LiIr3 (Imm2) / PBEsol (remark: not checked against measurements) / G/A (ballistic) across (001): 0.841 ×10¹⁵ S/m² / G/A (ballistic) across (100): 1.18 ×10¹⁵ S/m² / G/A (ballistic) across (010): 0.724 ×10¹⁵ S/m² / G/A (ballistic) across (110): 1.16 ×10¹⁵ S/m² / G/A (ballistic) across (101): 1.11 ×10¹⁵ S/m² / G/A (ballistic) across (011): 0.849 ×10¹⁵ S/m²
platinum germanide Pt3Ge2 (Cmcm) / HSE06 (remark: not checked against measurements; the lattice has imaginary phonons at 295 K in one or more functionals) / G/A (ballistic) across (111): 0.682 ×10¹⁵ S/m² / ⟨G/A⟩ in the ballistic limit, averaged over all plane normals: 0.578 ×10¹⁵ S/m²
Ti2Ni-type Mg2Pd, structure optimized with r2SCAN / PBEsol / G/A (ballistic) across (001): 0.464 ×10¹⁵ S/m² / G/A (ballistic) across (110): 0.468 ×10¹⁵ S/m² / G/A (ballistic) across (111): 0.459 ×10¹⁵ S/m²
intermetallic CaNiIn4 (Cmcm) / TASK (remark: not checked against measurements) / G/A (ballistic) across (111): 0.513 ×10¹⁵ S/m² / ⟨G/A⟩ in the ballistic limit, averaged over all plane normals: 0.461 ×10¹⁵ S/m²